Computed values

Y6Ru4ZnCd [P4/mmm], 2 + 2 superlattice / r2SCAN (remark: doubtful: differences from other cells or methods may come from unequal k-meshes, smearings or other settings) / mean distance from Zn to its 14 nearest neighbours 3.243 Å / mean distance from Cd to its 14 nearest neighbours 3.406 Å